r2SCAN meta-GGA predicts that a dilute Al solute in CaZn2 in P63/mmc (remark: it replaces Zn) has an E_sol at the solubility limit of 0.01 eV and a volume change of 2.6 Å³ per solute atom.
r2SCAN meta-GGA predicts that dilute-limit Y incorporation in Ni-Sn compound Ni3Sn4 in #12 (remark: it replaces Sn) has an E_sol at the solubility limit of 0.94 eV and a volume change of 6.2 Å³ per solute atom.
r2SCAN meta-GGA predicts that dilute-limit Cu incorporation in Tm-Mn compound TmMn12 in #119 (remark: it replaces Mn) has an E_sol at the solubility limit of 0.14 eV and a volume change of -3.2 Å³ per solute atom.
r2SCAN meta-GGA predicts that a dilute Pd solute in ScHf4N5 in I4/m (remark: it replaces Hf) has an E_sol at the solubility limit of 2.27 eV and a volume change of 3.9 Å³ per solute atom.
r2SCAN meta-GGA predicts that dilute-limit Ni incorporation in fluorite-type CoSi2 (remark: it replaces Co) has an E_sol at the solubility limit of -0.04 eV and a volume change of 0.7 Å³ per solute atom.
r2SCAN meta-GGA predicts that dilute-limit Mn incorporation in palladium selenide Pd7Se2 in #14 (remark: it replaces Pd) has an E_sol at the solubility limit of 0.80 eV, a volume change of 1.6 Å³ per solute atom and a solute magnetic moment of 4.2 μB.
r2SCAN meta-GGA gives a dilute Sr solute in ZrTe in P-6m2 (remark: it replaces Zr) an E_sol at the solubility limit of 2.44 eV and a volume change of 18.6 Å³ per solute atom.
r2SCAN+rVV10 gives a dilute Mn solute in HfTe3 in P21/m (remark: it replaces Hf) an E_sol at the solubility limit of 1.01 eV, a volume change of -1.5 Å³ per solute atom and a solute magnetic moment of 4.0 μB.
r2SCAN meta-GGA gives dilute-limit P incorporation in zirconium iron nitride Zr4Fe2N in #227 (remark: it replaces Fe) an E_sol at the solubility limit of 0.75 eV and a volume change of 4.2 Å³ per solute atom.
r2SCAN meta-GGA predicts that dilute-limit Al incorporation in titanium antimonide TiSb2 in #140 (remark: it replaces Sb) has an E_sol at the solubility limit of 1.04 eV and a volume change of -4.8 Å³ per solute atom.
r2SCAN meta-GGA predicts that dilute-limit W incorporation in alpha-CuInSe2 (remark: it replaces In) has an E_sol at the solubility limit of 2.89 eV, a volume change of -7.2 Å³ per solute atom and a solute magnetic moment of 0.7 μB.
r2SCAN meta-GGA gives dilute-limit Zr incorporation in Co-Pd compound CoPd in #63 (remark: it replaces Co) an E_sol at the solubility limit of 2.23 eV, a volume change of 10.5 Å³ per solute atom and a solute magnetic moment of -0.2 μB.
r2SCAN meta-GGA gives a dilute P solute in BaIr2Si2 in P21/c (remark: it replaces Si) an E_sol at the solubility limit of -0.13 eV and a volume change of -2.4 Å³ per solute atom.
r2SCAN meta-GGA predicts that dilute-limit P incorporation in ε1-Cu3Ge in #59 (remark: it replaces Ge) has an E_sol at the solubility limit of 0.47 eV and a volume change of -1.9 Å³ per solute atom.
r2SCAN meta-GGA predicts that dilute-limit S incorporation in C49 ZrSi2 (remark: it replaces Si) has an E_sol at the solubility limit of 2.30 eV and a volume change of 3.1 Å³ per solute atom.
r2SCAN meta-GGA gives a dilute Co solute in YNi12B6 in R-3m (remark: it replaces Ni) an E_sol at the solubility limit of 0.03 eV and a volume change of -0.2 Å³ per solute atom.
r2SCAN meta-GGA gives dilute-limit Sn incorporation in Yb-Pd-In compound YbPdIn2 in #63 (remark: it replaces In) an E_sol at the solubility limit of -0.02 eV and a volume change of 0.2 Å³ per solute atom.
r2SCAN meta-GGA gives dilute-limit Si incorporation in Cr2AlC MAX phase (remark: it replaces Al) an E_sol at the solubility limit of 0.30 eV and a volume change of -3.2 Å³ per solute atom.
r2SCAN meta-GGA predicts that dilute-limit Ga incorporation in L10 CoPt (remark: it replaces Co) has an E_sol at the solubility limit of 0.18 eV and a volume change of 3.9 Å³ per solute atom.
r2SCAN meta-GGA predicts that dilute-limit Sn incorporation in Ti-Al compound TiAl3 in #139 (remark: it replaces Al) has an E_sol at the solubility limit of 0.21 eV and a volume change of 6.4 Å³ per solute atom.
r2SCAN meta-GGA gives a dilute P solute in TaW in Pm-3m (remark: it replaces W) an E_sol at the solubility limit of 2.07 eV and a volume change of -2.5 Å³ per solute atom.
r2SCAN meta-GGA gives dilute-limit Sn incorporation in Sr-Ir-Ga compound Sr3Ir4Ga4 in #217 (remark: it replaces Ga) an E_sol at the solubility limit of 0.88 eV and a volume change of 8.9 Å³ per solute atom.
r2SCAN meta-GGA gives dilute-limit Mn incorporation in florenskyite (TiFeP) (remark: it replaces Fe) an E_sol at the solubility limit of -0.03 eV, a volume change of 1.2 Å³ per solute atom and a solute magnetic moment of 2.4 μB.
r2SCAN meta-GGA gives a dilute Ca_Ta center in hexagonal TaB2 an E_sol at the solubility limit of -0.53 eV, a volume change of 4.2 Å³ per solute atom and an E_bind of the solute with its most strongly bound neighboring vacancy of -0.55 eV.